Simulation summary

Q: What does r²SCAN give for tetragonal intermetallic Sc$_{2}$RuAg (P4/mmm)?
A: The interband ε$_{2}$ at 3 eV is 13 and the interband ε$_{2}$ at 5 eV is 7.8.

Task: estimate the r²SCAN result for rhombohedral AuTi$_{5}$N$_{4}$ (gold titanium nitride) (R$\bar{3}$m).
Answer: mean Au Bader volume 23.0 Å³, mean Ti Bader volume 8.4 Å³ and mean N Bader volume 11.3 Å³

Task: estimate the r2SCAN+U result for monoclinic CuIrF$_{6}$ (copper iridium fluoride) (C2/c).
Answer: zz component of the Cu electric-field-gradient tensor in its principal axis system 26.7 ×10²¹ V/m², EFG asymmetry parameter η at the Cu site 0.12, Cu NQCC (absolute value) 142 MHz and Cu NQR frequency ν$_{NQR}$ (highest line) 71.1 MHz

Task: estimate the r2SCAN+U+rVV10 result for trigonal TlMnInBr$_{6}$ (thallium manganese indium bromide) (P$\bar{3}$1c).
Answer: hull distance 31 meV atom⁻¹, density ρ 4.80 g/cm3 and formation energy with SOC -1.038 eV/atom

Task: estimate the r²SCAN result for monoclinic NaBa$_{3}$Pu$_{2}$O$_{9}$ (sodium barium plutonium oxide) (Cm).
Answer: E$_{f}$ -2.94 eV/atom

Q: What does r²SCAN give for trigonal InGaIrO$_{6}$ (indium gallium iridium oxide) (P$\bar{3}$1c)?
A: The VB1–VB2 splitting in the spin channel of the VBM is 0.04 eV.

Task: estimate the r²SCAN result for triclinic Rb$_{2}$Li$_{2}$GeO$_{4}$ (P$\bar{1}$).
Answer: mean Rb Bader volume 24.6 Å³, mean Li Bader volume 3.0 Å³, mean Ge Bader volume 8.2 Å³ and mean O Bader volume 17.8 Å³

Q: What does r2SCAN shifted to the HSE06 gap give for Ba2CdTeO6 (R-3)?
A: The n$_{∞}$ is 1.97, the high-frequency dielectric constant is 3.88, the real refractive index (589 nm) is 2.01, the long-wavelength Δn is 0.004, the birefringence at 589 nm is 0.004 and the Abbe number (ν$_{d}$) is 29.

Q: What does r2SCAN+rVV10 give for rhombohedral trithiazyl trifluoride (R$\bar{3}$)?
A: The effective hole mass parallel to the ab plane is 6.0 m₀ and the hole eff. mass (c direction) is 10 m₀.

Q: What does r²SCAN give for tetragonal Ba$_{2}$RhPd$_{3}$As$_{4}$ (barium rhodium palladium arsenide) (P$\bar{4}$m2)?
A: The resistivity–mean free path product along the worst axis is 130 ×10⁻¹⁶ Ω m².

Q: What does r2SCAN+rVV10 give for monoclinic Ta$_{2}$WSe$_{6}$ (tantalum tungsten selenide) (C2/m)?
A: The interband ε$_{2}$ at 3 eV is 7.2 and the interband ε$_{2}$ at 5 eV is 9.7.

Task: estimate the r²SCAN result for orthorhombic Ti$_{4}$SiN$_{2}$ (Cmcm).
Answer: interband ε$_{2}$ at 3 eV 14 and interband ε$_{2}$ at 5 eV 8.4

Task: estimate the r2SCAN+rVV10 result for CaSnP (P4/nmm).
Answer: interband ε$_{2}$ at 0.5 eV 2.1, interband ε$_{2}$ at 0.75 eV 2.5, interband ε$_{2}$ at 1 eV 6.1, interband ε$_{2}$ at 1.25 eV 11, interband ε$_{2}$ at 1.5 eV 5.5 and interband ε$_{2}$ at 2 eV 7.9

Q: What does r²SCAN give for tetragonal intermetallic Ta$_{5}$NbSn$_{2}$ (P$\bar{4}$m2)?
A: The volume is 18.6 A^3/atom.

Task: estimate the r²SCAN result for tetragonal intermetallic Sc$_{5}$Rh$_{4}$Au (P4/mmm).
Answer: volume 17.1 A^3/atom

Task: estimate the r2SCAN+U result for TlNpTaO6 (Imma).
Answer: Np 5f orbital occupancy per atom 3.5, centre of gravity of the occupied Np 5f states with respect to the top of the valence band -1.51 eV, Ta 5d orbital occupancy per atom 2.2, centre of gravity of the occupied Ta 5d states with respect to the top of the valence band -3.72 eV, O 2p orbital occupancy per atom 4.7 and centre of gravity of the occupied O 2p states with respect to the top of the valence band -2.21 eV

Task: estimate the r²SCAN result for rhombohedral intermetallic CaLa$_{2}$Cu$_{2}$Al$_{7}$ (R$\bar{3}$m).
Answer: real relative permittivity (n² − k²) at 633 nm -5.7 and ε$_{2}$ at 633 nm 30

Task: estimate the r²SCAN result for tetragonal intermetallic Ba$_{2}$RhZn$_{4}$ (I4/mmm).
Answer: bare plasma frequency ω$_{pl}$ 2.48 eV, rms Fermi velocity ⟨v_F²⟩^(1/2) 3.28 ×10⁵ m/s, λ × ρ$_{0}$ 28.8 ×10⁻¹⁶ Ω m², minimum unscreened plasma frequency 2.31 eV, ω$_{p}$,max 2.78 eV and figure of merit ρλ along the optimal transport axis 26.7 ×10⁻¹⁶ Ω m²

Q: What does r2SCAN+rVV10 give for 1T-chromium ditelluride?
A: The Cr 3d projected DOS at the Fermi level (states/eV per Cr atom) is 0.32, the Te 5s projected DOS at the Fermi level (states/eV per Te atom) is 0.012 and the Te 5p projected DOS at the Fermi level (states/eV per Te atom) is 0.45.

Q: What does r2SCAN+U+rVV10 give for monoclinic NaScCrCl$_{6}$ (sodium scandium chromium chloride) (C2/c)?
A: The m$_{e}$* (DOS) is 15 m₀, the effective density of states in the conduction band at room temperature is 1.4e+21 cm⁻³, the energy offset of the next same-spin conduction band is 0.00 eV, the absolute energy difference between the majority- and minority-spin conduction band edges is 0.46 eV, the hole DOS effective mass is 15 m₀ and the effective density of states in the valence band at room temperature is 1.5e+21 cm⁻³.

Task: estimate the r²SCAN result for tetragonal LaAcNpN$_{4}$ (lanthanum actinium neptunium nitride) (I4mm).
Answer: calculated minimum direct band gap 1.36 eV and calculated band gap with SOC 0.77 eV

Task: estimate the HSE result for Ba3PbO4 (C2/m).
Answer: calculated band gap 3.11 eV

Task: estimate the r2SCAN+U result for TlCeCdBr6 (#163).
Answer: volume 37.4 A^3/atom

Q: What does HSE give for triclinic C$_{11}$H$_{13}$CrNO$_{5}$S (P$\bar{1}$)?
A: The calculated minimum direct band gap is 3.16 eV and the calculated band gap with SOC is 3.16 eV.

Q: What does r2SCAN + SOC give for monoclinic C$_{12}$H$_{10}$MgO$_{5}$S (C2/c)?
A: The SOC-induced valence-band spin splitting is 0.00 meV, the spin-splitting parameter α of the valence band is 0.00 eV Å, the conduction-electron spin splitting is 0.00 meV and the conduction-band spin-splitting coefficient α is 0.00 eV Å.

Q: What does HSE give for YTa3O9 (Pnma)?
A: The calculated minimum direct band gap is 4.31 eV, the calculated band gap with SOC is 4.28 eV and the calculated E$_{g}$^dir (with SOC) is 4.28 eV.

Task: estimate the r²SCAN result for Ag5ZnGa8 (I-4).
Answer: reflectance (λ = 450 nm) 78 %, reflectance (λ = 550 nm) 80 %, reflectance (λ = 633 nm) 80 % and reflectance (λ = 650 nm) 81 %

Task: estimate the r²SCAN result for 6H-CaAlSi (P63/mmc).
Answer: interband ε$_{2}$ at 0.5 eV 34, interband ε$_{2}$ at 0.75 eV 12, interband ε$_{2}$ at 1 eV 8.9, interband ε$_{2}$ at 1.25 eV 13, interband ε$_{2}$ at 1.5 eV 10 and interband ε$_{2}$ at 2 eV 8.9

Task: estimate the r²SCAN result for orthorhombic intermetallic MgNi$_{3}$In$_{2}$ (Cmmm).
Answer: bare plasma frequency ω$_{pl}$ 5.79 eV, rms Fermi velocity ⟨v_F²⟩^(1/2) 6.16 ×10⁵ m/s, λ × ρ$_{0}$ 9.30 ×10⁻¹⁶ Ω m², minimum unscreened plasma frequency 5.57 eV, ω$_{p}$,max 5.98 eV and figure of merit ρλ along the optimal transport axis 9.01 ×10⁻¹⁶ Ω m²

Task: estimate the r2SCAN+rVV10 result for monoclinic C$_{12}$H$_{18}$N$_{6}$O (C2/c).
Answer: m$_{h}$ at 21° to [100] 0.87 m₀ and hole eff. mass (13° from [101]) 3.0 m₀

Task: estimate the r²SCAN result for cubic intermetallic RuIrGa$_{2}$ (Fm$\bar{3}$m).
Answer: real relative permittivity (n² − k²) at 633 nm 6.3 and ε$_{2}$ at 633 nm 9.3

Q: What does r²SCAN give for orthorhombic intermetallic TaMo (Cmmm)?
A: The Ta 5d orbital occupancy per atom is 4.0, the occupied Ta 5d band center relative to the Fermi level is -2.03 eV, the Mo 4d orbital occupancy per atom is 5.2 and the occupied Mo 4d band center relative to the Fermi level is -2.15 eV.